Computed values

- Pb5S2Se2Te (space group C2/m): PET-OMAD-S (machine-learned potential) ΔH_f -0.49 eV per atom
- Ag6AlSn3 (space group Cm): TM (remark: doubtful: it includes the strain energy of another functional's geometry) ΔH_f 0.01 eV per atom
- Sr2RuAgZn6 (space group C2/m): DFT-PBEsol ΔH_f -0.07 eV per atom
- Cd2Mg5S7 (space group R3m): PET-OMat-S (machine-learned potential) ΔH_f -1.20 eV per atom
- Ta2AlC MAX phase (space group P6_3/mmc): DFT (LDA) (remark: doubtful: it includes the strain energy of another functional's geometry) ΔH_f -0.59 eV per atom
- Sr3Si2O7 (space group I4/mmm): DFT-r2SCAN ΔH_f -3.07 eV per atom
- Nb4Pd3 (space group P6/mmm): r2SCAN+D3(BJ)-ATM ΔH_f -0.21 eV per atom
- Ti4CoPd (space group P4/mmm): SOGGA ΔH_f -0.38 eV per atom
- Ni4Ge (space group P-1): DFT-PBEsol ΔH_f -0.21 eV per atom
- Mo10CuNiAl4 (space group I-42m): SevenNet-0 (machine-learned potential) ΔH_f -0.17 eV per atom
- Fe3B2 (space group P4/mbm): PET-OMat-S (machine-learned potential) ΔH_f -0.30 eV per atom
- Ti2NbMo5 (space group P4/mmm): SOGGA11 (remark: doubtful: it includes the strain energy of another functional's geometry) ΔH_f -0.09 eV per atom
- GaInS2 (space group R-3m): DFT-HSE06 (remark: doubtful: it includes the strain energy of another functional's geometry) ΔH_f -0.44 eV per atom
- KHg2F5 (space group Immm): vdW-DF-cx ΔH_f -2.04 eV per atom
- Zn3SiO2F6 (space group P-3m1): rev-vdW-DF2 ΔH_f -2.43 eV per atom
- UAsS (space group I4/mmm): DFT-HSE06 (remark: doubtful: it includes the strain energy of another functional's geometry) ΔH_f -1.51 eV per atom
- Sn3C4Si3 (space group Imm2): DFT-PBEsol ΔH_f 0.88 eV per atom
- Ag2GaAsSe4 (space group I-4): PBEsol+D3 ΔH_f -0.13 eV per atom
- Ru4NiGe5 (space group C2/m): DFT-HSE06 ΔH_f -0.26 eV per atom
- WZnAl2 (space group I-4m2): PET-OMAD-S (machine-learned potential) ΔH_f -0.10 eV per atom
- In4Ga2P5As (space group P3m1): DFT-PBEsol ΔH_f -0.23 eV per atom
- Ti4Pd3Pt (space group Fmm2): DFT-r2SCAN ΔH_f -0.68 eV per atom
- Ta3GeN (space group Cmcm): DFT-r2SCAN (remark: doubtful: it includes the strain energy of another functional's geometry) ΔH_f -0.69 eV per atom
- CsHI2 (space group I4/mcm): DFT (LDA) ΔH_f -1.11 eV per atom